{"formula": "Cu16Fe7InSn8Se32", "sg": "No. 121", "xc": "r2SCAN meta-GGA", "elastic shear modulus [GPa]": 24, "Young's modulus E [GPa]": 63}
{"formula": "Zr4CoN2", "sg": "Cmcm", "xc": "r2SCAN meta-GGA", "density [g/cm3]": 7.14, "energy above the convex hull of competing phases [meV/atom]": 1, "E_coh per atom [eV per atom]": 6.54, "N(EF) [per eV per atom]": 0.42}
{"formula": "Ti5Te4", "sg": "I4/m", "xc": "r2SCAN+rVV10", "elastic shear modulus [GPa]": 30, "Young's modulus E [GPa]": 70}
{"formula": "LaHgGa", "sg": "No. 186", "xc": "r2SCAN meta-GGA", "elastic shear modulus [GPa]": 41, "Young's modulus E [GPa]": 102}
{"formula": "Ca8Mg8(AsO4)7(PO4)F8(100) surface", "sg": "No. 5", "xc": "r2SCAN meta-GGA", "VBM depth below vacuum [eV]": 6.3}
{"formula": "BaMgCdSe3", "sg": "Cmcm", "case": "neutral Se vacancy", "xc": "r2SCAN+rVV10", "M_tot(with vacancy) − M_tot(pristine) [μ_B]": 0.00}
{"formula": "Mg7SnMo16O32", "sg": "I-42m", "xc": "r2SCAN+U", "elastic shear modulus [GPa]": 40, "Young's modulus E [GPa]": 110}
{"formula": "ordered Ga2Sn0.125Ge0.875S", "sg": "No. 82", "xc": "r2SCANh", "heat of formation [eV per atom]": -0.4}
{"formula": "ordered Hg0.5Zn0.5O", "sg": "No. 166", "xc": "r2SCANh", "mean atomic volume [Å3/atom]": 13}
{"formula": "ordered Ga0.75Al0.25P", "sg": "No. 121", "xc": "HSE06 with spin-orbit coupling where it matters, averaged at 300 K, over all directions", "HSE06 mean hole effective mass mh* [m0]": 0.56}
{"formula": "LaCo2B2", "sg": "No. 139", "xc": "r2SCAN meta-GGA", "heat of formation [eV per atom]": -0.4}
{"formula": "Cu2BeSnTe4", "sg": "No. 82", "xc": "an optimally tuned hybrid (PBE-based)", "tuned short-range exact-exchange mixing parameter [%]": 29.6, "mean-square spread of the Wannier orbital chosen for optimal tuning [Å²]": 3.31}
{"formula": "HoMoO4Cl(001) surface", "sg": "No. 12", "xc": "band alignment in G0W0 (on r2SCAN's bands)", "remark": "4f levels left out", "G0W0 ionization potential [eV]": 9.90}
{"formula": "SrCd2P2", "sg": "No. 164", "case": "face: (1 0 1), atoms: as cut", "xc": "a search for surface states (r2SCAN+rVV10)", "calculated total in-gap energy width of surface states [eV]": 0.36, "calculated extension of filled surface states into the gap from the valence band edge [eV]": 0.00, "calculated extent of unoccupied surface states into the band gap [eV]": 0.36}
{"formula": "Tb4CBi2", "sg": "I4/mmm", "xc": "r2SCAN meta-GGA", "density [g/cm3]": 9.38, "energy above the convex hull of competing phases [meV/atom]": 1, "N(EF) [per eV per atom]": 0.71}
{"formula": "ordered Mg0.5Zn0.5Se0.5S0.5(11-20) surface", "sg": "No. 156", "xc": "r2SCAN+rVV10", "VBM depth below vacuum [eV]": 6.2}
{"formula": "SrLa2O4", "sg": "No. 227", "xc": "HSE06 hybrid DFT", "calculated energy gap [eV]": 5.1}
{"formula": "Ag2Ga(30-32) surface", "sg": "No. 189", "xc": "r2SCAN meta-GGA", "surface formation energy [J m⁻²]": 0.8}
{"formula": "Al15Si8SbSe8", "sg": "No. 5", "xc": "r2SCANh", "bandgap calculated with spin–orbit coupling (SOC) [eV]": 1.41, "density [g/cm3]": 3.05, "energy above the convex hull of competing phases [meV/atom]": 134}
{"formula": "Y3GeO7", "sg": "No. 20", "xc": "r2SCAN meta-GGA", "mean atomic volume [Å3/atom]": 13}
{"formula": "Y2Co2Al", "sg": "Immm", "xc": "r2SCAN meta-GGA", "heat of formation [eV per atom]": -0.3}
{"formula": "Gd", "sg": "R-3m", "case": "(10-14) surface", "xc": "r2SCAN meta-GGA", "work function Φ [eV]": 3.3, "expt.": "Gd (P63/mmc): work function = 3.05 eV"}
{"formula": "YCu2Ge2", "sg": "I4/mmm", "case": "(112) surface", "xc": "r2SCAN meta-GGA", "work function Φ [eV]": 4.3}
{"formula": "TiNb4C4", "sg": "C2/m", "case": "(101) surface", "xc": "r2SCAN meta-GGA", "remark": "on (101), with the saddle 0.41 eV below the gas", "r2SCAN E_act for surface dissociation of NH3 (gas-phase initial state) [eV]": 0.00}